Computed values

When the point defect Sb_Sn (site 2 of 2) in TaSn4Se10 (P-3m1, No. 164) (1 out of 12) is calculated with rev-vdW-DF2, the DOS within ~0.4 eV of EF is 0.233 states/eV per atom. We ran DFT (r2SCAN) on LaYAu8Ag4 (P4/mmm, No. 123) and found that its DOS within ~0.4 eV of EF is 0.440 states/eV per atom and its energy relative to the composition-weighted average of LaAu4Ag2 and YAu4Ag2 in their I4/mmm forms is 1.027 meV per atom. When TiSi2 (C2/c) is calculated with DFT (r2SCAN), the DOS within ~0.4 eV of EF is 0.263 states/eV per atom. We ran hybrid DFT (HSE06) on the point defect H_i× in Sc2PBi (R-3m, No. 166) (28 atoms per supercell) and found that its DOS within ~0.4 eV of EF is 0.240 states/eV per atom. We ran HISS on In substituting for Si in Mn2Ni3Si (P63/mmc) (1 in 6) and found that its DOS within ~0.4 eV of EF is 0.293 states/eV per atom, its spin polarization near the Fermi level is 2.28 %, its total spin magnetic moment of the cell is 55.66 Bohr magnetons and its maximum local spin moment is 4.267 Bohr magnetons. We ran DFT (r2SCAN) on the point defect Sn_In (6-fold site) in In3S4 (I4_1/amd, No. 141) (1 out of 12) and found that its DOS within ~0.4 eV of EF is 0.261 states/eV per atom. When Pd substituting for Rh in Rh2CuSi (Fm-3m) (1 in 16) is calculated with SG4, the DOS within ~0.4 eV of EF is 0.408 states/eV per atom. We ran BLYP on the point defect K_La in SrLaCu2Sb2 (P-3m1, No. 164) (1 out of 4) and found that its DOS within ~0.4 eV of EF is 0.347 states/eV per atom. We ran DFT-PBEsol on the point defect In_Al in Y2Co3AlGe4 (P-4m2, No. 115) (1 out of 4) and found that its DOS within ~0.4 eV of EF is 0.671 states/eV per atom, its spin polarization near the Fermi level is -6.59 % and its maximum local spin moment is 0.260 Bohr magnetons. We ran rVV10 on the point defect Nb_Mo (next to 4 S and 2 Se) in MoVS3Se (P1, No. 1) (1 out of 4) and found that its DOS within ~0.4 eV of EF is 0.625 states/eV per atom, its spin polarization near the Fermi level is -3.49 %, its total spin magnetic moment of the cell is 1.388 Bohr magnetons and its maximum local spin moment is 0.435 Bohr magnetons. When the point defect Sn_Al in Zr3AlC2 MAX phase (1 out of 6) is calculated with hybrid DFT (HSE06), the DOS within ~0.4 eV of EF is 0.213 states/eV per atom. We ran DFT-PBEsol on the point defect v_Ca× in CaZr3N4 (P6_3/mmc, No. 194) (48 atoms per supercell) and found that its DOS within ~0.4 eV of EF is 0.223 states/eV per atom. When Ba2LaPd4Sn3 (C222) is calculated with DFT (r2SCAN), the DOS within ~0.4 eV of EF is 0.584 states/eV per atom. We ran DFT-PBEsol on the point defect Ag_i× in Au12Ag3Cu (P4/mmm, No. 123) (32 atoms per supercell) and found that its DOS within ~0.4 eV of EF is 0.269 states/eV per atom. We ran DFT-PBEsol on the point defect v_Sn× in Y2SnN (R-3m, No. 166) (28 atoms per supercell) and found that its DOS within ~0.4 eV of EF is 0.394 states/eV per atom. When Ti5In11 (P4mm, No. 99) is calculated with DFT (r2SCAN), the DOS within ~0.4 eV of EF is 0.502 states/eV per atom. When Au substituting for Pt in HfCoPt2 (P4/mmm) (12.5% Au) is calculated with DFT-PBEsol, the DOS within ~0.4 eV of EF is 0.585 states/eV per atom, the spin polarization near the Fermi level is -50.88 %, the total spin magnetic moment of the cell is 2.448 Bohr magnetons and the maximum local spin moment is 0.667 Bohr magnetons. We ran MVS on the point defect v_Ta× (3-fold site) in Hf2Ta2C3 (R3m, No. 160) (28 atoms per supercell) (remark: doubtful: the average over energy may be far from the value at the Fermi level itself, and can even change the other way) and found that its DOS within ~0.4 eV of EF is 0.343 states/eV per atom. When the point defect Li_Mg in MgPt3 (Cmmm, No. 65) (1 out of 8) is calculated with DFT-PBEsol, the DOS within ~0.4 eV of EF is 0.664 states/eV per atom. When Y substituting for Ag in L12 Pt3Ag (Pm-3m) (25% Y) is calculated with DFT (LDA), the DOS within ~0.4 eV of EF is 0.882 states/eV per atom. When Ti3Cu2Al (P4/mmm) is calculated with AM05, the DOS within ~0.4 eV of EF is 1.073 states/eV per atom. When the point defect Cl_Se (site 1 of 2) in Nb2MoSe2Te4 (P3m1, No. 156) (1 out of 8) is calculated with DFT (LDA) (remark: doubtful: the cells may differ in a second way, such as a distortion that only some of them made, so their differences needn't come from the stated change), the DOS within ~0.4 eV of EF is 0.740 states/eV per atom. When the point defect Sb_i× in rock-salt USb (32 atoms per supercell) is calculated with optPBE-vdW, the DOS within ~0.4 eV of EF is 2.636 states/eV per atom, the spin polarization near the Fermi level is 81.37 %, the total spin magnetic moment of the cell is 41.44 Bohr magnetons and the maximum local spin moment is 2.400 Bohr magnetons. We ran DFT-PBEsol on Y4CBiSb (Cmcm, No. 63) and found that its DOS within ~0.4 eV of EF is 0.695 states/eV per atom and its energy relative to the composition-weighted average of Y4CSb2 and Y4CBi2 in their I4/mmm forms is 2.199 meV per atom.